Computed values

- an O vacancy near the interface of amorphous HfO2 on amorphous Al2O3, 1.7 Å into the amorphous HfO2 from interface 2, at a site bonded to 1 Al + 2 Hf: HISS (remark: one site in one model; the glass itself may hold the carrier; not converged with the cell's size; the same calculation in HSE06 missed its lab check) 0/-1 trap level above the valence band edge of amorphous HfO$_{2}$ 5.49 eV
- oxygen interstitial close to the amorphous HfO$_{2}$/amorphous SiO$_{2}$ interface, 2.2 Å into the amorphous SiO2 from interface 2, bonded to 1 O + 1 Si at charge 0, bonded to 1 Hf + 1 Si at charge -2: HISS (remark: one site in one model; a metastable level in HSE06; includes a wider rearrangement of the stack; the defect moves or rebonds away from this site; not converged with the cell's size; the same calculation in HSE06 missed its lab check) 0/-1 trap level above the valence band edge of amorphous HfO$_{2}$ 2.48 eV, -1/-2 trap level above the valence band edge of amorphous HfO$_{2}$ 1.38 eV